Computed values

Sr2AlVO6 (Fm-3m) by r²SCAN → frequency of the most intense IR-active phonon 273 cm^-1, intensity of the strongest infrared line 10946 km/mol, total IR intensity 15198 km/mol, maximum polar-mode LO frequency ωLO 748 cm^-1
x-Ca2SiO4 (P21/c) by r²SCAN → frequency of the most intense IR-active phonon 901 cm^-1, intensity of the strongest infrared line 585 km/mol, total IR intensity 4322 km/mol, maximum polar-mode LO frequency ωLO 1021 cm^-1
PrY3S6 (P21/m) by r²SCAN → frequency of the most intense IR-active phonon 193 cm^-1, intensity of the strongest infrared line 1014 km/mol, total IR intensity 5537 km/mol, maximum polar-mode LO frequency ωLO 362 cm^-1
MgSnF4 (P-1) by r²SCAN → frequency of the most intense IR-active phonon 375 cm^-1, intensity of the strongest infrared line 243 km/mol, total IR intensity 2046 km/mol, maximum polar-mode LO frequency ωLO 560 cm^-1
Hf3TiO8 (I-42m) by r²SCAN → frequency of the most intense IR-active phonon 538 cm^-1, intensity of the strongest infrared line 5395 km/mol, total IR intensity 14004 km/mol, maximum polar-mode LO frequency ωLO 792 cm^-1
Lu5Y3O12 (I212121) by r²SCAN → frequency of the most intense IR-active phonon 280 cm^-1, intensity of the strongest infrared line 2230 km/mol, total IR intensity 15496 km/mol, maximum polar-mode LO frequency ωLO 621 cm^-1
Na2Lu2B2TeO10 (P21/c) by r²SCAN → frequency of the most intense IR-active phonon 1379 cm^-1, intensity of the strongest infrared line 2950 km/mol, total IR intensity 12484 km/mol, maximum polar-mode LO frequency ωLO 1469 cm^-1
vanadium tetrafluoride (VF4) (P21/c) by PBEsol+U → frequency of the most intense IR-active phonon 454 cm^-1, intensity of the strongest infrared line 590 km/mol, total IR intensity 2316 km/mol, maximum polar-mode LO frequency ωLO 859 cm^-1
MgGeIrO6 (P-31c) by r2SCAN and HSE06 → frequency of the most intense IR-active phonon 519 cm^-1, intensity of the strongest infrared line 4028 km/mol, total IR intensity 9161 km/mol, maximum polar-mode LO frequency ωLO 720 cm^-1
Mg2Cr3VS8 (R-3m) by r2SCAN and HSE06 → frequency of the most intense IR-active phonon 380 cm^-1, intensity of the strongest infrared line 1136 km/mol, total IR intensity 5429 km/mol, maximum polar-mode LO frequency ωLO 415 cm^-1
Ba3MnHf2O9 (P-3m1) by r2SCAN+U and HSE06 → frequency of the most intense IR-active phonon 219 cm^-1, intensity of the strongest infrared line 6627 km/mol, total IR intensity 19445 km/mol, maximum polar-mode LO frequency ωLO 797 cm^-1
manganese(II) arsenate (Mn3(AsO4)2) (P21/c) by r2SCAN+U and HSE06 → frequency of the most intense IR-active phonon 791 cm^-1, intensity of the strongest infrared line 999 km/mol, total IR intensity 6980 km/mol, maximum polar-mode LO frequency ωLO 884 cm^-1
SrCuScSe3 (Cmcm) by r²SCAN → frequency of the most intense IR-active phonon 155 cm^-1, intensity of the strongest infrared line 700 km/mol, total IR intensity 2071 km/mol, maximum polar-mode LO frequency ωLO 270 cm^-1
CaCuScTe2Se (Cmcm) by r²SCAN → frequency of the most intense IR-active phonon 153 cm^-1, intensity of the strongest infrared line 498 km/mol, total IR intensity 2375 km/mol, maximum polar-mode LO frequency ωLO 254 cm^-1
zinc sulfide (ZnS) (P3m1) by r²SCAN → frequency of the most intense IR-active phonon 274 cm^-1, intensity of the strongest infrared line 341 km/mol, total IR intensity 534 km/mol, maximum polar-mode LO frequency ωLO 343 cm^-1 [measured: ZnS (zincblende, F-43m): zone-centre LO phonon 350 cm⁻¹ (298 K, Raman scattering)]
gallium(III) sulfide (Ga2S3) (Imm2) by r²SCAN → frequency of the most intense IR-active phonon 294 cm^-1, intensity of the strongest infrared line 539 km/mol, total IR intensity 1633 km/mol, maximum polar-mode LO frequency ωLO 442 cm^-1 [measured: Ga2S3 (γ, F-43m): zone-centre LO phonon 360 cm⁻¹ (298 K, infrared reflectivity)]
Ba2Ti6O13 (C2/m) by r2SCAN+U and HSE06 → frequency of the most intense IR-active phonon 562 cm^-1, intensity of the strongest infrared line 3402 km/mol, total IR intensity 33730 km/mol, maximum polar-mode LO frequency ωLO 899 cm^-1
Mg2V2O7 (P-1) by r²SCAN → frequency of the most intense IR-active phonon 680 cm^-1, intensity of the strongest infrared line 2199 km/mol, total IR intensity 10516 km/mol, maximum polar-mode LO frequency ωLO 1052 cm^-1
AlRhO3 (P63/mmc) by r²SCAN → frequency of the most intense IR-active phonon 543 cm^-1, intensity of the strongest infrared line 1250 km/mol, total IR intensity 3359 km/mol, maximum polar-mode LO frequency ωLO 785 cm^-1
TlAlBr4 (P2/c) by r2SCAN+rVV10 and r2SCAN → frequency of the most intense IR-active phonon 383 cm^-1, intensity of the strongest infrared line 204 km/mol, total IR intensity 892 km/mol, maximum polar-mode LO frequency ωLO 425 cm^-1
AgBi2O3F (P21/m) by r2SCAN+rVV10 and r2SCAN → frequency of the most intense IR-active phonon 139 cm^-1, intensity of the strongest infrared line 1785 km/mol, total IR intensity 4972 km/mol, maximum polar-mode LO frequency ωLO 586 cm^-1
Mg5SeS4 (I4/mmm) by r²SCAN → frequency of the most intense IR-active phonon 212 cm^-1, intensity of the strongest infrared line 3051 km/mol, total IR intensity 5468 km/mol, maximum polar-mode LO frequency ωLO 406 cm^-1
Ti3W2O12 (Pbcn) by r²SCAN → frequency of the most intense IR-active phonon 609 cm^-1, intensity of the strongest infrared line 10097 km/mol, total IR intensity 45665 km/mol, maximum polar-mode LO frequency ωLO 1041 cm^-1
copper(II) hexafluorosilicate (CuSiF6) (P-1) by r2SCAN and HSE06 → frequency of the most intense IR-active phonon 641 cm^-1, intensity of the strongest infrared line 806 km/mol, total IR intensity 2977 km/mol, maximum polar-mode LO frequency ωLO 910 cm^-1